compound & symmetry & theory & threshold energy for direct absorption of 1 per micrometer [eV] & calculated onset energy in excess of the band gap Eg [eV] & threshold energy for direct absorption of 10 per micrometer [eV] & direct-transition absorption coefficient α(589 nm) [per μm] & maximum theoretical PV efficiency for a 0.5-micrometer-thick absorber (direct absorption only) [%] \\
\hline
NaTlS2O7 & P-1 & r2SCAN shifted to the HSE06 gap & 6.45 & 0.14 & 6.83 & 0.00 & 0.0 \\